Simulation summary

ZrTiAu₈ [P4/m, #83] was studied in PET-OMAD-S (machine-learned potential), where its polycrystalline shear wave velocity equals 1.631 km s⁻¹ and its Debye temperature from elastic constants equals 213.2 K.
ZnCdSn₂P₂As₂ [C2, #5] was studied in PBEsol, where its polycrystalline shear wave velocity equals 2.430 km s⁻¹ and its Debye temperature from elastic constants equals 276.1 K.